Simulation summary

We ran PET-OMAD-S (machine-learned potential) on Cd<sub>3</sub>Pd<sub>4</sub> (R-3, #148) (fixed Pd<sub>4</sub>In<sub>3</sub> cell) and found that its elastic modulus C<sub>11</sub> is 184.8 GPa, its elastic modulus C<sub>12</sub> is 95.13 GPa, its elastic modulus C<sub>13</sub> is 68.41 GPa, its elastic modulus C<sub>33</sub> is 218.7 GPa and its elastic modulus C<sub>44</sub> is 16.16 GPa.
We ran SevenNet-0 (machine-learned potential) on CdIn2HfO6 (P-6m2) and found that its elastic modulus C<sub>11</sub> is 179.5 GPa, its elastic modulus C<sub>12</sub> is 202.0 GPa, its elastic modulus C<sub>13</sub> is 81.94 GPa, its elastic modulus C<sub>33</sub> is 131.9 GPa and its elastic modulus C<sub>44</sub> is 37.88 GPa.
When LaBaN (P4/nmm, #129) is calculated with MACE-MPA-0 (machine-learned potential), the elastic modulus C<sub>11</sub> is 40.72 GPa, the elastic modulus C<sub>12</sub> is 59.09 GPa, the elastic modulus C<sub>13</sub> is 9.94 GPa, the elastic modulus C<sub>33</sub> is 14.33 GPa and the elastic modulus C<sub>44</sub> is 11.49 GPa.
We ran DFT (PBEsol) on Al<sub>4</sub>NiCoRh<sub>2</sub> (R-3m, #166) (remark: doubtful: the cell is unstable against strain in DFT) and found that its elastic modulus C<sub>11</sub> is 305.7 GPa, its elastic modulus C<sub>12</sub> is 163.3 GPa, its elastic modulus C<sub>13</sub> is 114.7 GPa, its elastic modulus C<sub>33</sub> is 355.2 GPa and its elastic modulus C<sub>44</sub> is 23.54 GPa.
We ran PET-MAD-S 1.6 (machine-learned potential) on SbGa4PAs4 (R3m) and found that its elastic modulus C<sub>11</sub> is 100.4 GPa, its elastic modulus C<sub>12</sub> is 43.08 GPa, its elastic modulus C<sub>13</sub> is 28.90 GPa, its elastic modulus C<sub>33</sub> is 104.1 GPa and its elastic modulus C<sub>44</sub> is -39.71 GPa.
When PtTa (Pm-3m, #221) is calculated with MACE-MPA-0 (machine-learned potential) (remark: doubtful: the cell is unstable against strain in DFT), the elastic modulus C<sub>11</sub> is 127.8 GPa, the elastic modulus C<sub>12</sub> is 240.1 GPa and the elastic modulus C<sub>44</sub> is 61.22 GPa.
We ran PET-OMAD-S (machine-learned potential) on AgInZnGeTe4 (I-4) and found that its elastic modulus C<sub>11</sub> is 48.86 GPa, its elastic modulus C<sub>12</sub> is 40.80 GPa, its elastic modulus C<sub>13</sub> is 34.21 GPa, its elastic modulus C<sub>33</sub> is 40.48 GPa and its elastic modulus C<sub>44</sub> is -10.94 GPa.
When Ag<sub>4</sub>CdAs<sub>2</sub> (R-3m, #166) is calculated with PET-OMat-S (machine-learned potential), the elastic modulus C<sub>11</sub> is 91.61 GPa, the elastic modulus C<sub>12</sub> is 83.84 GPa, the elastic modulus C<sub>13</sub> is 51.03 GPa, the elastic modulus C<sub>33</sub> is 73.96 GPa and the elastic modulus C<sub>44</sub> is 3.31 GPa.
We ran HISS on Al<sub>4</sub>Rh<sub>3</sub>Pt (Im-3m, #229) (remark: doubtful: the cell is unstable against strain in DFT) and found that its elastic modulus C<sub>11</sub> is 154.2 GPa, its elastic modulus C<sub>12</sub> is 255.9 GPa and its elastic modulus C<sub>44</sub> is 118.4 GPa.
We ran PET-MAD-S 1.6 (machine-learned potential) on Pb<sub>4</sub>Si<sub>7</sub>C (P3m1, #156) and found that its elastic modulus C<sub>11</sub> is 44.00 GPa, its elastic modulus C<sub>12</sub> is 82.86 GPa, its elastic modulus C<sub>13</sub> is 38.46 GPa, its elastic modulus C<sub>33</sub> is 125.4 GPa and its elastic modulus C<sub>44</sub> is 24.23 GPa.
We ran DFT (PBEsol) on PbCdTe2 (P3m1) and found that its elastic modulus C<sub>11</sub> is 40.46 GPa, its elastic modulus C<sub>12</sub> is 22.30 GPa, its elastic modulus C<sub>13</sub> is 22.39 GPa, its elastic modulus C<sub>33</sub> is 47.92 GPa and its elastic modulus C<sub>44</sub> is -17.69 GPa.
We ran MACE-MPA-0 (machine-learned potential) on V<sub>6</sub>CSb (R-3, #148) and found that its elastic modulus C<sub>11</sub> is 177.4 GPa, its elastic modulus C<sub>12</sub> is 138.9 GPa, its elastic modulus C<sub>13</sub> is 111.1 GPa, its elastic modulus C<sub>33</sub> is 237.3 GPa and its elastic modulus C<sub>44</sub> is 4.67 GPa.